First-principles data

dissociative electron attachment to gas-phase Pd(allyl) yielding allyl⁻ and Pd by B2GP-PLYP-D3(BJ)//ωB97X-D3(BJ) (remark: not checked against measurements) → thermochemical threshold at 0 K 1.31 eV
clean GaN(000-1)-(2×2) with Ga adatoms, reaction N2H4(g) → N2H3* + H* (dissociative adsorption; N2H3 goes to the Ga adatom and H to the N rest atom) at an adatom and the nearest rest atom (bare Ga and bare N), surface cell area 1.05 nm² by r2SCAN+rVV10 → zero-point vibrational energy (ZPVE) correction to the barrier height, measured from the adsorbed state -0.15 eV, difference in zero-point energy between the transition state and the separated reactants -0.06 eV, ΔZPE_ads before reaction 0.10 eV, zero-point energy correction to the reaction energy from the separated reactants to the product 0.04 eV
Al(N(CH3)2)3 adsorbed on Al-terminated γ-TiAl(110) by detailed balance with unit sticking on r2SCAN+rVV10//rev-vdW-DF2 (remark: the same calculation in rev-vdW-DF2 missed its lab check on binding energies; the slab's lower magnetic state isn't used) → log10 k_des(200 °C) in s⁻¹ -10.4, log10 k_des(300 °C) in s⁻¹ -5.2, log10 k_des(400 °C) in s⁻¹ -1.6
V + Re system (two neutral atoms in free space), lowest-energy electronic solution found, vs. two non-interacting atoms by scalar-relativistic PBE0 (remark: not checked against measurements) → pair potential V(r) at r = 0.3 Å 9596.6 eV, pair potential V(r) at r = 0.35 Å 6399.8 eV, pair potential V(r) at r = 0.4 Å 4359.8 eV, pair potential V(r) at r = 0.45 Å 3041.1 eV, pair potential V(r) at r = 0.5 Å 2178.2 eV, pair potential V(r) at r = 0.6 Å 1185.1 eV
N on O's site in amorphous InGaZnO4 of low density (4.75 g/cm³), at an O site originally bonded to Ga at 1.83 Å, In at 2.10 Å, In at 2.21 Å, Fermi level at the conduction band minimum, against ½N2 and ½O2 by HSE06 (relaxed in HSE06) (remark: a learned potential made the glass; not checked against measurements, and a related check on crystals missed; one site in one model) → ΔEf (charge +1) 6.31 eV, ΔEf (charge 0) 4.60 eV, ΔEf (charge -1) 4.02 eV
hydroxylated α-cristobalite SiO2(101) with 4.9 single silanols per nm², reaction O-H* + SiMe3(NC4H8) → O-SiMe2(NC4H8)* + CH4 (first ligand exchange), surface cell area 1.63 nm² by r2SCAN+rVV10 → d(H–C) at the TS (bond formed) 1.17 angstrom, d(Si–O) at the TS (bond formed) 2.96 angstrom, TS bond length of the O–H bond that is cleaved 1.67 angstrom, TS bond length of the Si–C bond that is cleaved 2.23 angstrom, lower bound on the imaginary frequency of the transition state 118 cm⁻¹
2H-AlN, antisite N on the Al sublattice, charge 0, atom: Al with 4 N at 1.80 to 1.91 Å, 4.0 Å from the defect by r²SCAN → QTAIM atomic charge of Al in the ground state 2.40 e, shift in the QTAIM atomic charge of Al from its value in the defect-free crystal 0.00 e
In(CH3)3 + SiF2 → In(SiF2CH3)(CH3)2 (insertion, gas phase) by r2SCAN-D4//ωB97X-D3(BJ) → enthalpy of reaction at 298 K -198.3 kJ/mol